Calculated properties

When Ca2Rh3Cd (space group R-3m) (on the lattice of Ca2Rh3Zn) is calculated with HSE06 hybrid DFT, the lowest ω_opt(Γ) (< 0 if imaginary) is 66.89 cm-1.
When AgRhSe₂ (space group R3̄m, no. 166) is calculated with DFT-LDA, the density of states N(E) averaged over approximately E_F ± 0.2 eV is 0.391 states/eV per atom and the mean carrier speed at the Fermi energy is 3.394 10⁵ m/s.
We ran r2SCAN-L on LaSi₂TaO₈ (space group I4̄, no. 82) and found that its hole effective mass (harmonic mean over directions) is 1.301 m0.
When CaPdGeSi₂ (space group I4mm, no. 107) is calculated with PET-OMat-S (machine-learned potential), the elastic tensor component C11 is 86.16 GPa, the elastic tensor component C12 is 85.96 GPa, the elastic tensor component C13 is 66.99 GPa, the elastic tensor component C33 is 145.5 GPa and the elastic tensor component C44 is 32.70 GPa.
We ran HSE06 hybrid DFT on LiSc₂TaO₆ (space group R3, no. 146) (+2.25% biaxial (0001) strain at constant perpendicular cell length) and found that its lowest ω_opt(Γ) (< 0 if imaginary) is 146.3 cm-1.
When RbCl₂F (space group P4/mmm, no. 123) (uniaxial [100] strain of +1%, laterally clamped) is calculated with DFT-LDA, the lowest ω_opt(Γ) (< 0 if imaginary) is 47.89 cm-1.
When Hf₃SSe₄Te (space group P3m1, no. 156) is calculated with r2SCAN+D3(BJ), the lowest ω_opt(Γ) (< 0 if imaginary) is 17.36 cm-1.
When ZrRhPtAu (space group Pmmm) is calculated with SCAN+rVV10, the density of states N(E) averaged over approximately E_F ± 0.2 eV is 0.086 states/eV per atom.
When RhPt2Ge2 (space group P-3m1) is calculated with HSE06 hybrid DFT (remark: without LO-TO splitting), the top zone-centre optical mode is 235 cm-1.
When CuSnS₃ (space group R3̄, no. 148) (uniaxial [0001] strain of -2.25%, laterally clamped) is calculated with r2SCAN+D3(BJ), the mean distance to the closest neighbouring atom is 2.254 angstrom, the d_min(Sn–first shell) is 2.553 angstrom and the longest Sn bond length in the first coordination shell is 2.559 angstrom.
When Ca2AgAl7 (space group P4mm) is calculated with HSE06 hybrid DFT, the calculated bandgap energy is 0.00 eV.
We ran r2SCAN+SOC on Ti₃N (space group R3̄c, no. 167) and found that its density of states N(E) averaged over approximately E_F ± 0.2 eV is 0.723 states/eV per atom.